crystal	space group	functional	computed bandgap energy [eV]
Fe2AlO4 spinel	Fd-3m	PBEsol	0.0